formula & symmetry & theory & Drude plasma frequency [eV] & Fermi velocity v$_{F}$ (rms) [×10⁵ m/s] & product of electrical resistivity ρ and carrier mean free path λ [×10⁻¹⁶ Ω m²] & minimum unscreened plasma frequency [eV] & maximum plasma frequency [eV] & resistivity–mean free path product along the best axis [×10⁻¹⁶ Ω m²] \\
\hline
tetragonal Sr$_{3}$Zn$_{2}$Ga & No. 123 & r²SCAN & 4.49 & 6.19 & 16.5 & 3.97 & 4.73 & 14.3 \\